At the r2SCAN+rVV10 level, Sb2S3 (100) [Pnma] on a Sr2ZnN2 (001) [I4/mmm] substrate shows a work of separation of 0.537 J/m², a shortest distance across of 3.14 Å and an interface dipole of 2.32 eV.

At the r2SCAN+rVV10 level, Ag (001) on top of YOF (0001) (remark: this method failed a lab check: a work of adhesion's change between two substrates) shows a work of separation of 0.450 J/m², a work of adhesion (at most twice the metal's surface energy) of 0.452 J/m² and a contact angle of 131 degrees.

According to r2SCAN+rVV10, P63/mmc V2AlC(0001) on P212121 ZnO2H2(001) (remark: this method failed a lab check: work of separation) has a work of separation of 2.57 J/m².

At the r2SCAN+rVV10 level, NaAlF4 (010) [Cmcm] on a PbS (110) [Fm-3m] substrate shows a work of separation of 0.295 J/m², a shortest distance across of 2.79 Å and an interface dipole of -0.595 eV.

According to r2SCAN+rVV10, Im-3m Li(111) on P63/mmc Os(0001) has a work of separation of 2.75 J/m², a shortest distance across of 2.63 Å and a contact potential of -2.56 eV.

According to r2SCAN+rVV10, BeTe (110) [F-43m] on a PtF4 (110) [Fdd2] substrate has a work of separation of 1.95 J/m², a shortest distance across of 1.43 Å and an interface dipole of -2.99 eV.

According to r2SCAN+rVV10, Pbcn W2C(010) on Pna21 BeSiN2(010) (remark: this method failed a lab check: work of separation) has a work of separation of 4.01 J/m².

According to r2SCAN+rVV10, Pmmn Cu3Al(100) on P4/mbm Ta3B2(110) has a work of separation of 3.92 J/m², a shortest distance across of 2.56 Å and a contact potential of 0.0310 eV.

According to r2SCAN+rVV10, Pm-3m SrMg(100) on I4/mcm Ni2B(110) has a work of separation of 3.11 J/m², a shortest distance across of 2.42 Å and a contact potential of -1.35 eV.

At the r2SCAN+rVV10 level, I-4 Ni3P(110) on Fm-3m Cu(111) shows a work of separation of 3.01 J/m², a shortest distance across of 2.40 Å and a contact potential of -0.0727 eV.

At the r2SCAN+rVV10 level, I41/amd Sn(101) on P63/mmc WB2(0001) shows a work of separation of 3.13 J/m², a shortest distance across of 2.83 Å and a contact potential of -0.773 eV.

At the r2SCAN+rVV10 level, P63/mmc La(0001) on P42/mnm RuO2(100), fit 4 shows a work of separation of 5.78 J/m², a shortest distance across of 2.12 Å and a contact potential of -2.35 eV.